Relaxed structures from a DFT study of these cases:
- an O vacancy with added H near the interface of HfO2 on GaN(0001)
- an O vacancy near the interface of HfO2 on GaN(0001)

They can include metastable forms and reference structures, such as a clean host or a free molecule. Learned potentials proposed many of the starting structures, and made any amorphous part.

A periodic cell (Ga75H5Hf36N75O72, net moment 1 μB), relaxed in r2SCAN:
263
Lattice="11.4785 0 0 -0.4415 11.47 0 0.3635 -0.1144 23.3649" pbc="T T T"
N 10.279 7.907 0.046
N 6.743 0.468 0.067
N 8.983 2.662 0.146
N 5.787 3.483 0.094
N 2.574 4.089 0.092
N 1.012 10.309 0.053
N 0.637 1.766 0.175
N 11.014 4.769 0.155
N 4.865 6.468 0.185
N 1.837 7.077 0.241
N 7.008 8.684 0.19
N 4.157 9.404 0.168
N 9.366 11.005 0.249
N 3.69 1.067 0.35
N 8.026 5.685 0.275
Ga 8.844 9.136 0.643
Ga 0.549 8.487 0.708
Ga 2.817 10.675 0.746
Ga 8.506 0.902 0.796
Ga 5.424 1.71 0.845
Ga 7.561 3.849 0.816
Ga 4.384 4.653 0.753
Ga 9.853 6.154 0.811
Ga 5.844 10.123 0.821
Ga 0.144 0.051 0.888
Ga 2.295 2.3 0.941
Ga 10.756 2.998 0.882
Ga 1.252 5.308 0.882
Ga 3.556 7.704 0.948
Ga 6.653 6.917 0.958
N 8.475 0.83 2.747
N 4.442 4.649 2.742
N 0.509 8.476 2.699
N 8.89 9.216 2.67
N 2.731 10.747 2.734
N 0.077 0.035 2.808
N 5.392 1.616 2.784
N 10.681 3.079 2.83
N 7.578 3.886 2.772
N 1.356 5.385 2.814
N 9.782 6.172 2.77
N 5.821 10.049 2.776
N 2.288 2.341 2.856
N 6.672 6.93 2.856
N 3.576 7.709 2.857
Ga 6.717 0.343 3.421
Ga 3.627 1.051 3.409
Ga 8.9 2.601 3.425
Ga 5.799 3.406 3.407
Ga 2.704 4.137 3.444
Ga 11.075 4.878 3.445
Ga 8.026 5.662 3.437
Ga 4.892 6.413 3.438
Ga 1.788 7.189 3.412
Ga 10.216 7.974 3.363
Ga 7.142 8.751 3.389
Ga 4.058 9.508 3.416
Ga 0.976 10.229 3.402
Ga 9.328 10.984 3.381
Ga 0.513 1.815 3.468
N 10.202 7.967 5.336
N 9.322 11.008 5.347
N 6.7 0.319 5.368
N 3.603 1.063 5.362
N 0.493 1.829 5.407
N 8.887 2.601 5.385
N 5.802 3.385 5.362
N 2.697 4.135 5.391
N 11.077 4.89 5.396
N 8.005 5.669 5.388
N 4.902 6.432 5.379
N 1.798 7.187 5.369
N 7.126 8.738 5.35
N 4.042 9.491 5.367
N 0.946 10.241 5.364
Ga 11.524 0.037 6.001
Ga 8.459 0.815 6.023
Ga 5.37 1.588 5.978
Ga 2.269 2.333 5.991
Ga 10.647 3.109 6.037
Ga 7.571 3.882 6.014
Ga 4.47 4.649 5.992
Ga 1.361 5.406 6.016
Ga 9.772 6.192 6.009
Ga 6.671 6.961 5.99
Ga 3.568 7.709 5.988
Ga 0.478 8.461 6.002
Ga 8.884 9.235 6.01
Ga 5.805 10.005 6
Ga 2.712 10.752 6
N 5.368 1.58 7.925
N 2.256 2.328 7.943
N 4.464 4.651 7.933
N 6.649 6.979 7.949
N 3.551 7.707 7.949
N 11.51 0.049 7.962
N 8.447 0.818 7.992
N 10.643 3.11 8.009
N 7.573 3.888 7.982
N 1.348 5.396 7.982
N 9.764 6.192 7.968
N 0.462 8.454 7.963
N 8.872 9.246 7.976
N 5.785 10.01 7.957
N 2.701 10.751 7.957
Ga 3.608 1.073 8.541
Ga 5.781 3.366 8.533
Ga 2.702 4.116 8.528
Ga 0.919 10.242 8.55
Ga 6.675 0.31 8.606
Ga 0.495 1.819 8.598
Ga 8.883 2.591 8.634
Ga 11.05 4.904 8.634
Ga 7.984 5.716 8.554
Ga 4.882 6.442 8.561
Ga 1.792 7.187 8.586
Ga 10.172 7.97 8.639
Ga 7.107 8.759 8.624
Ga 4.033 9.475 8.589
Ga 9.32 11.012 8.653
N 3.634 1.074 10.489
N 5.776 3.372 10.472
N 2.722 4.085 10.473
N 7.953 5.763 10.495
N 4.842 6.441 10.518
N 0.92 10.229 10.491
N 6.671 0.319 10.569
N 0.514 1.806 10.58
N 11.028 4.898 10.638
N 1.761 7.154 10.571
N 10.15 7.978 10.607
N 7.087 8.798 10.583
N 4.024 9.463 10.562
N 9.325 11.029 10.633
N 8.869 2.599 10.66
Ga 7.527 3.97 10.97
Ga 2.688 10.76 11.028
Ga 2.307 2.311 11.077
Ga 4.469 4.643 11.081
Ga 1.383 5.314 11.066
Ga 6.604 7.024 11.119
Ga 0.444 8.479 11.119
Ga 11.554 0.001 11.215
Ga 5.375 1.614 11.168
Ga 10.667 3.086 11.225
Ga 3.518 7.698 11.18
Ga 8.413 0.78 11.251
Ga 9.678 6.214 11.279
Ga 5.754 10.044 11.264
Ga 8.841 9.249 11.355
O 7.304 4.23 12.794
O 2.576 10.971 12.837
H 10.87 2.917 12.853
O 1.739 5.09 12.91
O 6.168 7.157 12.93
H 8.754 9.366 12.912
O 5.438 1.667 13.043
O 2.428 2.323 13.006
O 4.515 4.571 12.979
O 0.589 8.525 13.005
O 0.329 -0.061 13.086
O 9.361 6.296 13.092
O 3.246 7.804 13.075
O 8.164 0.771 13.184
O 5.577 10.19 13.157
Hf 1.423 6.879 13.876
Hf 7.574 2.633 13.964
Hf 6.159 5.451 14.045
Hf 4.021 0.697 14.133
Hf 0.602 1.639 14.105
Hf 3.027 3.932 14.127
Hf 4.893 8.456 14.197
Hf 1.343 10.005 14.314
Hf 7.026 11.014 14.743
O 9.064 3.738 14.815
O 11.419 5.802 14.898
O 4.761 6.52 14.907
O 6.788 8.933 14.94
Hf 9.388 5.922 14.981
O 3.352 10.185 15.01
O 2.027 0.587 15.052
O 6.197 3.558 15.098
O 1.397 3.151 15.31
O 2.49 5.623 15.277
O 10.563 1.546 15.375
O 5.585 0.372 15.509
O 3.906 2.415 15.506
O 7.396 6.095 15.54
O 1.515 8.096 15.455
O 7.763 1.493 15.717
O -0.051 10.022 15.743
O 8.659 10.502 15.836
O 9.639 7.711 16.149
O 4.403 8.439 16.302
Hf 0.852 4.813 16.445
Hf 3.686 6.641 16.644
Hf 7.864 8.657 16.603
Hf 10.749 -0.038 16.694
Hf 5.845 2.159 16.728
Hf 9.256 2.841 16.712
Hf 4.31 10.402 16.912
O 9.228 5.003 17.026
O 5.025 5.248 17.133
Hf 0.054 8.394 17.131
O 6.366 10.143 17.067
Hf 2.503 2.095 17.175
O 2.519 4.312 17.437
O 0.811 1.097 17.517
O 7.384 3.236 17.504
O 11.171 3.575 17.493
Hf 7.095 5.303 17.607
O 0.315 6.334 17.621
O 3.488 0.374 17.726
O 7.026 7.358 17.935
O 9.762 1.256 17.992
O 1.783 8.793 18.001
O 10.657 9.999 18.146
O 4.383 2.674 18.219
O 6 0.697 18.251
O 8.243 9.45 18.647
O 3.431 6.636 18.691
Hf 10.257 5.425 18.821
O 4.49 9.653 18.793
Hf 3.956 4.629 18.923
Hf 6.454 10.435 19.138
Hf 11.42 2.131 19.16
O 8.309 5.625 19.235
O 10.183 7.493 19.198
O 1.945 2.606 19.267
O 5.964 4.727 19.295
O 10.002 3.565 19.64
Hf 2.906 8.61 19.577
Hf 4.371 0.927 19.689
Hf 7.985 7.552 19.808
Hf 9.716 10.32 19.914
O 11.422 0.446 20.311
O 8.412 0.047 20.363
O 6.473 8.837 20.436
O 2.585 10.494 20.356
O 5.587 2.341 20.73
O 1.671 4.933 20.706
O 5.355 11.362 20.715
O 1.479 7.566 20.814
O 4.128 4.635 21.026
O 11.4 9.642 20.959
O 10.246 5.735 21.073
O 4.056 7.65 21.081
O 9.114 8.725 21.106
O 2.942 1.37 21.224
Hf 6.222 4.329 21.224
Hf 10.939 7.67 21.246
O 11.581 2.762 21.265
O 7.964 3.235 21.284
O 6.905 6.409 21.305
Hf 7.162 1.217 21.449
Hf 2.012 3.161 21.532
Hf 1.137 11.166 21.459
Hf 9.959 3.824 21.695
Hf 2.782 6.244 21.694
Hf 5.773 7.998 22.089
H 8.254 5.8 22.65
H 9.756 10.976 22.599
H 3.99 1.051 22.699

A periodic cell (Ga75H5Hf36N75O72, charge +3), relaxed in r2SCAN:
263
Lattice="11.4785 0 0 -0.4415 11.47 0 0.3635 -0.1144 23.3649" pbc="T T T"
N 6.728 0.463 0.089
N 8.963 2.648 0.139
N 5.773 3.468 0.091
N 2.563 4.08 0.084
N 10.271 7.897 0.07
N 1.005 10.299 0.084
N 0.61 1.733 0.191
N 10.985 4.761 0.162
N 4.851 6.454 0.172
N 1.822 7.071 0.235
N 6.998 8.677 0.193
N 4.143 9.393 0.168
N 8.01 5.68 0.283
N 9.351 10.994 0.275
N 3.674 1.058 0.364
Ga 4.367 4.641 0.749
Ga 0.542 8.482 0.723
Ga 8.831 9.128 0.654
Ga 8.492 0.892 0.809
Ga 7.547 3.843 0.811
Ga 9.834 6.145 0.826
Ga 5.83 10.116 0.821
Ga 2.807 10.667 0.759
Ga 0.129 0.031 0.917
Ga 5.403 1.7 0.855
Ga 2.269 2.29 0.93
Ga 10.741 2.98 0.878
Ga 1.234 5.299 0.867
Ga 3.542 7.692 0.943
Ga 6.638 6.909 0.957
N 4.424 4.645 2.739
N 0.495 8.471 2.711
N 8.873 9.212 2.679
N 2.716 10.742 2.746
N 0.06 0.027 2.835
N 8.457 0.827 2.761
N 5.371 1.613 2.792
N 10.662 3.074 2.834
N 7.56 3.881 2.774
N 1.337 5.38 2.809
N 9.764 6.168 2.784
N 5.803 10.044 2.778
N 2.265 2.337 2.855
N 6.651 6.926 2.855
N 3.559 7.704 2.852
Ga 6.694 0.339 3.415
Ga 3.606 1.049 3.403
Ga 8.882 2.601 3.421
Ga 5.778 3.403 3.398
Ga 2.684 4.132 3.431
Ga 11.059 4.873 3.438
Ga 8.005 5.66 3.428
Ga 4.872 6.41 3.429
Ga 1.773 7.182 3.403
Ga 10.2 7.973 3.361
Ga 7.122 8.747 3.382
Ga 4.041 9.501 3.411
Ga 0.963 10.223 3.406
Ga 9.309 10.979 3.384
Ga 0.494 1.812 3.467
N 10.185 7.974 5.338
N 7.105 8.74 5.347
N 6.673 0.322 5.364
N 3.58 1.064 5.362
N 0.469 1.833 5.421
N 8.867 2.607 5.394
N 5.777 3.386 5.357
N 2.676 4.135 5.386
N 11.057 4.893 5.406
N 7.982 5.675 5.384
N 4.878 6.435 5.374
N 1.78 7.19 5.366
N 4.019 9.491 5.367
N 0.927 10.241 5.371
N 9.302 11.009 5.353
Ga 11.505 0.033 5.99
Ga 8.431 0.812 5.996
Ga 5.345 1.59 5.967
Ga 2.253 2.335 5.977
Ga 10.625 3.112 6.023
Ga 7.539 3.891 5.987
Ga 4.448 4.654 5.977
Ga 1.351 5.412 5.995
Ga 9.746 6.203 5.985
Ga 6.645 6.967 5.973
Ga 3.548 7.713 5.979
Ga 0.462 8.463 5.995
Ga 8.861 9.235 5.999
Ga 5.781 10.007 5.985
Ga 2.692 10.754 5.992
N 5.339 1.588 7.922
N 2.237 2.332 7.941
N 4.439 4.659 7.921
N 6.625 6.986 7.938
N 3.53 7.715 7.947
N 5.761 10.016 7.942
N 11.49 0.047 7.965
N 8.416 0.818 7.969
N 7.533 3.906 7.962
N 1.341 5.409 7.973
N 9.735 6.218 7.958
N 0.447 8.46 7.962
N 8.85 9.253 7.97
N 2.675 10.756 7.952
N 10.615 3.123 8.054
Ga 3.585 1.068 8.539
Ga 0.492 1.806 8.55
Ga 5.745 3.374 8.52
Ga 2.688 4.119 8.512
Ga 7.955 5.726 8.526
Ga 4.86 6.447 8.543
Ga 6.643 0.312 8.585
Ga 8.806 2.592 8.555
Ga 11.044 4.959 8.554
Ga 1.777 7.203 8.583
Ga 10.161 7.997 8.624
Ga 7.08 8.767 8.602
Ga 4.011 9.489 8.573
Ga 0.905 10.241 8.556
Ga 9.289 11.021 8.628
N 6.643 0.334 10.546
N 3.592 1.071 10.493
N 5.744 3.385 10.462
N 2.702 4.082 10.455
N 7.936 5.774 10.477
N 4.822 6.444 10.505
N 4.002 9.488 10.539
N 0.892 10.236 10.504
N 0.471 1.83 10.613
N 8.799 2.614 10.625
N 11.012 4.949 10.633
N 1.741 7.163 10.575
N 10.144 8.008 10.611
N 7.058 8.806 10.561
N 9.287 11.05 10.602
Ga 10.595 3.123 10.79
Ga 7.472 3.997 10.978
Ga 5.343 1.62 11.144
Ga 2.289 2.32 11.083
Ga 4.442 4.653 11.08
Ga 1.392 5.321 11.058
Ga 6.566 7.033 11.092
Ga 3.516 7.722 11.145
Ga 2.659 10.759 11.062
Ga 11.507 -0.008 11.213
Ga 8.376 0.785 11.232
Ga 9.653 6.249 11.187
Ga 0.442 8.492 11.17
Ga 5.729 10.061 11.245
Ga 8.805 9.282 11.317
O 7.32 4.263 12.805
O 1.745 5.026 12.882
O 6.337 7.123 12.94
H 8.725 9.369 12.88
O 2.553 10.909 12.883
O 0.237 -0.052 13.049
O 5.407 1.668 13.008
O 2.394 2.261 13.001
O 4.505 4.567 12.974
O 3.325 7.818 13.012
O 9.224 6.475 13.1
H 8.399 7.001 13.066
O 0.63 8.465 13.071
O 5.586 10.228 13.132
O 8.184 0.823 13.152
Hf 1.551 6.811 13.849
Hf 7.629 2.674 13.978
Hf 4.097 0.64 14.116
Hf 3.055 3.845 14.14
Hf 6.104 5.445 14.081
Hf 0.712 1.491 14.167
Hf 4.92 8.52 14.223
Hf 1.464 9.852 14.433
Hf 7.116 11.044 14.733
O 9.156 3.729 14.787
O 11.428 5.836 14.837
O 4.728 6.591 14.869
O 6.825 8.979 14.931
O 3.48 10.148 15.017
O 2.047 0.451 15.112
O 6.212 3.551 15.097
Hf 9.425 5.921 15.17
O 1.408 3.102 15.293
O 2.536 5.513 15.258
O 10.62 1.49 15.388
O 1.911 7.989 15.419
O 5.665 0.376 15.497
O 3.911 2.347 15.476
O 7.412 6.096 15.519
O 7.831 1.498 15.705
O 0.038 9.841 15.848
O 8.727 10.493 15.833
O 9.635 7.684 16.234
Hf 0.873 4.766 16.409
O 4.557 8.474 16.356
Hf 3.6 6.795 16.609
Hf 7.846 8.689 16.645
Hf 9.307 2.782 16.719
Hf 10.396 11.376 16.714
Hf 5.886 2.147 16.753
O 9.282 4.989 17.005
Hf 4.402 10.439 16.952
O 5.005 5.333 17.096
O 6.446 10.182 17.113
Hf 2.535 2.082 17.206
O 2.495 4.252 17.44
Hf -0.024 8.334 17.386
O 0.856 1.069 17.548
O 7.425 3.246 17.483
O 11.197 3.537 17.488
Hf 7.064 5.313 17.603
O 0.343 6.271 17.602
O 3.526 0.367 17.742
O 7.026 7.365 17.938
O 9.804 1.213 17.983
O 1.812 8.73 17.975
O 4.415 2.686 18.191
O 10.676 10.028 18.248
O 6.02 0.695 18.253
O 3.408 6.656 18.647
O 8.272 9.443 18.693
Hf 3.983 4.676 18.84
O 4.52 9.687 18.823
Hf 10.301 5.404 18.852
Hf 11.442 2.117 19.182
O 8.352 5.651 19.182
O 10.314 7.517 19.151
Hf 6.491 10.454 19.195
O 1.969 2.596 19.292
O 5.984 4.735 19.277
O 10.013 3.549 19.642
Hf 2.924 8.639 19.589
Hf 4.375 0.925 19.72
Hf 7.978 7.544 19.828
Hf 9.708 10.341 19.992
O 8.42 0.066 20.413
O 11.43 0.456 20.353
O 2.562 10.508 20.356
O 6.485 8.837 20.454
O 5.812 -0.088 20.743
O 5.591 2.353 20.728
O 1.59 4.988 20.742
O 1.494 7.619 20.814
O 4.074 4.623 20.962
O 4.069 7.643 21.044
O 10.222 5.753 21.05
O 9.129 8.669 21.105
O 11.371 9.662 21.052
O 2.966 1.372 21.248
Hf 6.194 4.329 21.224
O 11.608 2.783 21.273
O 7.956 3.276 21.288
O 6.895 6.401 21.288
Hf 10.963 7.673 21.29
Hf 7.164 1.253 21.491
Hf 2.05 3.198 21.484
Hf 1.139 11.189 21.504
Hf 9.969 3.83 21.705
Hf 2.769 6.261 21.678
Hf 5.762 7.992 22.097
H 9.763 10.981 22.628
H 3.978 1.042 22.712
H 8.246 5.791 22.656

A periodic cell (Ga75H5Hf36N75O72, charge +3), relaxed in r2SCAN:
263
Lattice="11.4785 0 0 -0.4415 11.47 0 0.3635 -0.1144 23.3649" pbc="T T T"
N 6.737 0.472 0.091
N 8.968 2.669 0.15
N 5.783 3.484 0.098
N 2.571 4.099 0.092
N 10.281 7.909 0.058
N 1.008 10.317 0.07
N 0.631 1.785 0.18
N 11.001 4.78 0.155
N 4.863 6.471 0.186
N 1.833 7.084 0.247
N 7.008 8.689 0.191
N 4.151 9.406 0.171
N 8.02 5.692 0.283
N 9.364 11.017 0.262
N 3.683 1.075 0.367
Ga 8.842 9.144 0.646
Ga 0.549 8.495 0.718
Ga 8.5 0.91 0.811
Ga 7.552 3.858 0.822
Ga 4.38 4.656 0.754
Ga 9.845 6.158 0.823
Ga 5.839 10.125 0.823
Ga 2.814 10.682 0.754
Ga 0.142 0.066 0.897
Ga 5.415 1.715 0.858
Ga 2.291 2.313 0.948
Ga 10.741 3.01 0.882
Ga 1.243 5.315 0.883
Ga 6.651 6.925 0.963
Ga 3.55 7.707 0.952
N 4.434 4.657 2.746
N 0.503 8.484 2.708
N 8.884 9.225 2.674
N 2.725 10.754 2.744
N 0.072 0.046 2.819
N 8.467 0.839 2.763
N 5.381 1.624 2.796
N 10.671 3.088 2.838
N 7.569 3.894 2.782
N 1.346 5.392 2.821
N 9.775 6.179 2.782
N 5.813 10.054 2.78
N 2.277 2.349 2.867
N 6.663 6.938 2.86
N 3.569 7.715 2.861
Ga 6.705 0.348 3.418
Ga 3.617 1.057 3.409
Ga 8.892 2.612 3.427
Ga 5.787 3.413 3.405
Ga 2.696 4.146 3.441
Ga 11.067 4.886 3.447
Ga 8.016 5.672 3.434
Ga 4.884 6.422 3.435
Ga 1.781 7.197 3.409
Ga 10.21 7.985 3.361
Ga 7.135 8.759 3.385
Ga 4.05 9.513 3.414
Ga 0.97 10.237 3.403
Ga 9.323 10.991 3.378
Ga 0.503 1.826 3.471
N 10.194 7.979 5.337
N 6.684 0.328 5.368
N 3.59 1.069 5.368
N 0.48 1.839 5.424
N 8.877 2.613 5.4
N 5.787 3.393 5.364
N 2.686 4.143 5.394
N 11.065 4.9 5.412
N 7.992 5.683 5.388
N 4.89 6.442 5.38
N 1.788 7.198 5.37
N 7.117 8.747 5.35
N 4.028 9.498 5.37
N 0.935 10.248 5.37
N 9.315 11.015 5.35
Ga 11.516 0.039 5.994
Ga 8.443 0.815 5.998
Ga 5.356 1.595 5.971
Ga 2.263 2.342 5.982
Ga 10.636 3.12 6.031
Ga 7.551 3.899 5.993
Ga 4.458 4.661 5.983
Ga 1.359 5.42 6.002
Ga 9.755 6.21 5.994
Ga 6.658 6.974 5.982
Ga 3.557 7.719 5.983
Ga 0.468 8.469 6.001
Ga 8.874 9.241 6.003
Ga 5.791 10.011 5.988
Ga 2.7 10.758 5.997
N 5.349 1.59 7.928
N 2.248 2.333 7.949
N 4.449 4.662 7.927
N 6.637 6.989 7.946
N 3.538 7.716 7.949
N 5.77 10.015 7.946
N 11.502 0.049 7.97
N 8.428 0.815 7.971
N 7.545 3.91 7.968
N 1.351 5.41 7.977
N 9.743 6.219 7.961
N 0.451 8.458 7.968
N 8.862 9.253 7.972
N 2.684 10.755 7.959
N 10.629 3.124 8.06
Ga 3.593 1.067 8.539
Ga 5.757 3.38 8.518
Ga 2.697 4.123 8.52
Ga 7.969 5.732 8.547
Ga 4.87 6.452 8.549
Ga 6.654 0.31 8.581
Ga 0.504 1.806 8.557
Ga 8.818 2.592 8.553
Ga 11.052 4.967 8.572
Ga 1.785 7.202 8.59
Ga 10.164 7.992 8.646
Ga 7.094 8.77 8.61
Ga 4.021 9.484 8.579
Ga 0.912 10.236 8.56
Ga 9.302 11.016 8.636
N 6.651 0.33 10.547
N 3.602 1.064 10.502
N 5.757 3.384 10.464
N 2.715 4.079 10.464
N 7.942 5.774 10.496
N 4.835 6.446 10.506
N 4.011 9.477 10.548
N 0.901 10.225 10.508
N 0.488 1.824 10.638
N 8.813 2.606 10.618
N 11.023 4.948 10.62
N 1.75 7.154 10.582
N 10.142 7.998 10.622
N 7.073 8.815 10.57
N 9.303 11.042 10.608
Ga 10.61 3.126 10.774
Ga 7.498 3.996 10.971
Ga 5.35 1.618 11.1
Ga 2.306 2.323 11.098
Ga 4.454 4.659 11.082
Ga 1.393 5.313 11.067
Ga 6.588 7.044 11.1
Ga 2.666 10.745 11.056
Ga 11.519 -0.02 11.222
Ga 8.394 0.776 11.224
Ga 3.521 7.71 11.163
Ga 0.438 8.475 11.168
Ga 9.65 6.247 11.292
Ga 8.819 9.266 11.35
Ga 5.737 10.055 11.252
O 7.303 4.197 12.812
O 1.753 5.008 12.898
O 6.194 7.192 12.917
H 8.722 9.415 12.906
O 2.559 10.9 12.877
O 5.443 1.707 13.022
O 2.464 2.245 13.023
O 4.525 4.57 12.973
O 3.288 7.817 13.035
O 8.146 0.792 13.133
O 9.377 6.317 13.103
O 0.61 8.448 13.07
O 5.556 10.246 13.141
O -0.165 11.39 13.063
Hf 7.198 2.533 13.869
Hf 1.51 6.789 13.867
Hf 6.154 5.52 14.037
Hf 4.054 0.615 14.14
H 9.834 3.444 14.082
Hf 0.757 1.487 14.153
Hf 3.094 3.866 14.173
Hf 4.905 8.504 14.204
Hf 1.44 9.832 14.413
O 9.143 3.735 14.685
Hf 7.113 11.02 14.721
O 11.448 5.806 14.892
O 4.746 6.57 14.893
O 6.81 8.974 14.933
Hf 9.427 6.071 15.021
O 3.452 10.159 15.029
O 2.068 0.448 15.114
O 6.13 3.606 15.141
O 10.618 1.527 15.332
O 1.408 3.113 15.278
O 2.541 5.519 15.276
O 1.855 7.99 15.431
O 5.653 0.388 15.488
O 3.901 2.336 15.505
O 7.417 6.104 15.508
O 7.792 1.545 15.633
O 0.029 9.871 15.827
O 8.71 10.511 15.827
O 9.64 7.756 16.186
O 4.531 8.475 16.341
Hf 0.868 4.756 16.432
Hf 3.604 6.782 16.616
Hf 7.834 8.69 16.645
Hf 9.256 2.768 16.692
Hf 10.382 11.386 16.68
Hf 5.848 2.135 16.803
O 9.235 4.965 16.935
Hf 4.388 10.428 16.956
O 4.995 5.342 17.125
O 6.432 10.186 17.108
Hf 2.517 2.08 17.243
Hf -0.028 8.339 17.367
O 0.825 1.074 17.524
O 7.402 3.219 17.489
O 11.163 3.539 17.476
O 2.498 4.241 17.465
Hf 7.075 5.305 17.565
O 0.339 6.277 17.607
O 3.519 0.366 17.755
O 9.764 1.231 17.936
O 7.02 7.356 17.924
O 1.787 8.753 17.996
O 4.39 2.677 18.239
O 10.644 10.04 18.209
O 6.01 0.688 18.267
O 3.393 6.664 18.657
O 8.255 9.433 18.685
Hf 10.261 5.389 18.786
O 4.512 9.663 18.817
Hf 3.997 4.687 18.862
O 10.278 7.515 19.117
Hf 11.398 2.109 19.172
O 8.328 5.639 19.157
Hf 6.479 10.435 19.197
O 1.905 2.567 19.305
O 6.001 4.697 19.263
O 9.989 3.556 19.624
Hf 2.914 8.612 19.597
Hf 4.364 0.912 19.747
Hf 7.977 7.529 19.819
Hf 9.702 10.315 19.975
O 11.413 0.435 20.333
O 8.416 0.05 20.4
O 6.48 8.818 20.447
O 2.583 10.5 20.359
O 5.367 11.361 20.749
O 5.576 2.334 20.755
O 1.611 4.936 20.782
O 1.491 7.575 20.816
O 4.128 4.68 20.972
O 10.201 5.753 21.02
O 11.388 9.63 20.998
O 4.06 7.642 21.068
O 9.129 8.657 21.098
Hf 6.199 4.331 21.213
O 2.939 1.365 21.251
O 11.534 2.746 21.273
O 7.955 3.246 21.28
O 6.9 6.391 21.288
Hf 10.96 7.648 21.276
Hf 7.162 1.238 21.488
Hf 1.963 3.147 21.548
Hf 1.134 11.159 21.476
Hf 9.935 3.839 21.691
Hf 2.78 6.231 21.702
Hf 5.76 7.991 22.103
H 9.759 11.01 22.615
H 3.982 1.063 22.717
H 8.245 5.806 22.657
